Within DFT (r2SCAN), Pd5Ga6 in Immm is found to have a Bader volume averaged over Pd sites of 17.3 Å3 and a Bader volume averaged over Ga sites of 13.6 Å3.
CaCu3O(PO4)3 in P21/m was studied in DFT (r2SCAN), where its Ca-site Vzz equals -3.59 ×10²¹ V/m², its ηQ(Ca) equals 0.17, its absolute value of the nuclear quadrupole coupling constant of calcium equals 3.54 MHz and its frequency of the uppermost Ca NQR line equals 0.756 MHz.